First-principles data

crystal; symmetry; method; result
ordered CsLaS0.5Se1.5; P3m1; r2SCAN meta-GGA; calculated band-gap energy 2.60 eV
CuSc3P2Te2; P-4m2; HISS; volume 26.5 A^3/atom